Computed values

Within HSE06 hybrid DFT, Sr$_3$In$_4$Ga$_2$(010) in #12 (7.3 Å thick layer) is found to have a calculated band-gap energy of 0.00 eV. γ-trisilicon tetranitride in #227 was studied in HSE06 hybrid DFT, where its calculated maximum gap around the Fermi energy equals 4.766 eV and its calculated energy gap between occupied and unoccupied states equals 4.766 eV. Measurements on Si3N4 (Fd-3m) find a band gap of 5.05 eV (γ, spinel, direct). A Bi substitutional on Co in Mn$_2$CoGe in #216 (1/8 substitution) was studied in MACE-MPA-0 (machine-learned potential), where its ΔE$_{sub}$ equals 4.73 eV. Within DFT-LDA, the neutral H vacancy in Cs$_4$HClBr$_2$ in #10 (32-atom host supercell) is found to have a M$_{tot}$ per cell of 1 μ_B and a maximum local spin moment of 0.257 μ_B. Mg substituting for In (5-fold site) in Cd3In2O6 in R3m (1 in 6) was studied in r2SCAN meta-GGA (remark: doubtful: the moment doesn't fit the electron count, so bands are partly filled on this k-mesh), where its M$_{tot}$ per cell equals 0.646 μ_B and its maximum local spin moment equals 0.164 μ_B. A Ta substitutional on W in a sheet of ordered W$_{0.5}$Mo$_{0.5}$Te$_2$ (1/6 substitution) was studied in HSE06 hybrid DFT, where its work function equals 5.00 eV. Neutral interstitial Cu in Hf$_2$Cu$_2$Ga in #127 (30-atom supercell, referenced to the pure elements) was studied in DFT (PBEsol), where its E$_{form}$ equals 0.69 eV. Within DFT (PBEsol), a Cl substitutional on S in UPS in #129 (1/8 substitution) is found to have a lattice parameter along the a axis of 3.721 Å, a unit cell dimension c of 7.783 Å, an average nearest-neighbor distance at the 5-coordinate dopant site of 2.776 Å and a ΔV$_{atom}$/V$_{atom}$ of 0.801 %. Within r2SCAN meta-GGA, the (010) surface of Cs2Se in Fdd2 (9.6 Å film) is found to have an electron affinity χ of 0.63 eV. Within BEEF-vdW, a Sn substitutional on Sb (site 3 of 3) in Sr$_2$Pd$_3$CuSb$_4$ in #115 (1/16 substitution) is found to have an average DOS within approximately ±0.4 eV of the Fermi level of 0.404 states/eV per atom. Within WC, CoSn in #221 is found to have an average DOS within approximately ±0.4 eV of the Fermi level of 0.766 states/eV per atom, a spin polarisation in the vicinity of the Fermi level of -42.60 %, a maximum local spin moment of 0.613 μ_B, a magnetocrystalline anisotropy K per atom (K > 0 for an easy axis) of 0.000 meV/atom, a MAE per unit volume (positive for easy-axis anisotropy) of 0.000 MJ/m³ and a m$_L$ (most magnetic element) of 0.048 μ_B. Within HSE06 hybrid DFT, a Hg substitutional on Li in LiVN$_2$ in #122 (1/8 substitution) (remark: doubtful: the moment doesn't fit the electron count, so bands are partly filled on this k-mesh) is found to have a calculated maximum gap around the Fermi energy of 1.769 eV, a calculated energy gap between occupied and unoccupied states of 0.000 eV, a M$_{tot}$ per cell of 0.750 μ_B and a maximum local spin moment of 0.229 μ_B. Within Stillinger-Weber (force field), ordered Cd$_{0.2}$Hg$_{0.8}$S$_{0.2}$Te$_{0.8}$ in #44 is found to have a bulk elastic modulus of 46 GPa. elemental gallium(010) in #63 (12.0 Å thick layer) was studied in DFT (PBEsol), where its work function equals 4.38 eV. In the lab, Ga (Cmce) shows a work function of 4.32 eV (polycrystal, photoelectric effect). Within PET-OMat-S (machine-learned potential), Ta$_2$VSi$_2$ in #127 is found to have a cell volume per atom of 15.0 A^3/atom. Nb2AgAuIn2 in Amm2 was studied in HSE06 hybrid DFT, where its calculated band-gap energy equals 0.00 eV. The (110) surface of wolframite-type ScTaO4 in P2/c (7.3 Å film) was studied in DFT (PBEsol), where its electron affinity χ equals 3.31 eV. The (100) surface of In2AlAsSb2 in I-4m2 (6.6 Å film) was studied in HSE06 hybrid DFT, where its average nearest-neighbor distance ⟨d$_{NN}$⟩ equals 2.672 Å, its vertical distance between the film's topmost and bottommost nuclei equals 5.084 Å and its separation of the closest pair of atoms equals 2.641 Å. Within MS1, the (001) surface of NbNi2 in I4/mmm (15.6 Å film) is found to have a surface energy γ of 2.59 J/m^2. Within DFT (PBEsol), Ba$_2$Al(010) in #12 (4.5 Å thick layer) is found to have a work function of 2.28 eV. WSiO4 in I-4m2 was studied in SOGGA11, where its cell volume per atom equals 10.9 A^3/atom. Within DSH, a Si substitutional on W (site 2 of 2) in monoclinic tungstia in #14 (1/8 substitution) is found to have a calculated maximum gap around the Fermi energy of 3.393 eV, a calculated energy gap between occupied and unoccupied states of 3.393 eV, a M$_{tot}$ per cell of 2 μ_B and a maximum local spin moment of 0.798 μ_B. In experiments on undoped WO3 (P21/c), the band gap is 2.8 eV (approximate). The neutral Ca vacancy in Ca$_2$Rh$_3$As in #166 (24-atom supercell, referenced to the pure elements) was studied in SevenNet-0 (machine-learned potential), where its E$_{form}$ equals 2.38 eV. An I substitutional on Se (next to 1 Nb and 2 Zr) in a sheet of Zr$_2$NbSe$_6$ (1/18 substitution) was studied in r2SCAN+D3(BJ)-ATM (remark: doubtful: the cells may differ in a second way, such as a distortion that only some of them made, so their differences needn't come from the stated change), where its ΔE$_{sub}$ equals 0.20 eV. PtBiS(001) in #198 (12.6 Å thick layer) was studied in DFT-LDA (remark: doubtful: it includes the strain energy of another functional's geometry), where its surface energy γ equals 0.74 J/m^2. Within DFT (PBEsol), the neutral Se vacancy in MnHgSe$_2$ in #194 (32-atom host supercell) is found to have an average DOS within approximately ±0.4 eV of the Fermi level of 0.502 states/eV per atom, a spin polarisation in the vicinity of the Fermi level of -27.38 %, a M$_{tot}$ per cell of 22.53 μ_B and a maximum local spin moment of 2.965 μ_B. Within vdW-DF3-opt2, the neutral Ti vacancy in Zr$_2$TiAl$_3$ in #194 (36-atom supercell, referenced to the pure elements) (remark: doubtful: it includes the strain energy of another functional's geometry) is found to have an E$_{form}$ of 1.22 eV. Within HSE06 hybrid DFT, a Bi substitutional on Zn (site 2 of 3) in Zn$_3$Mo$_2$O$_9$ in #11 (1/6 substitution) is found to have a lattice parameter along the a axis of 8.110 Å, a b of 7.268 Å, a unit cell dimension c of 9.282 Å, an average nearest-neighbor distance at the 5-coordinate dopant site of 2.426 Å and a ΔV$_{atom}$/V$_{atom}$ of 9.291 %. ordered Ga$_{0.4}$Al$_{0.6}$As$_{0.2}$Sb$_{0.8}$(010) in #8 (4.3 Å thick layer) was studied in rMS-RPBEl (remark: doubtful: it includes the strain energy of another functional's geometry), where its surface energy γ equals 0.42 J/m^2. The neutral C vacancy in Ba$_2$IrAgC in #123 (30-atom supercell, referenced to the pure elements) was studied in DFT (PBEsol), where its E$_{form}$ equals 0.81 eV. U$_2$CoPtSn in #26 was studied in r2SCAN+SOC (remark: doubtful), where its net magnetization equals 0.18 μB/atom. The (100) surface of Rh3Ga in Pmmn (6.6 Å film) was studied in HSE06 hybrid DFT (remark: doubtful: it includes the strain energy of another functional's geometry), where its surface energy γ equals 1.75 J/m^2.